Calculated properties

At the a learned potential, quasi-harmonic to first order, on a structure that the potential relaxed and DFT didn't level, Lu2 Ni3 Zn14 in No. 166 shows a thermal expansion coefficient along the c axis at 300 K from a machine-learned potential of 17.0 ×10⁻⁶ K⁻¹.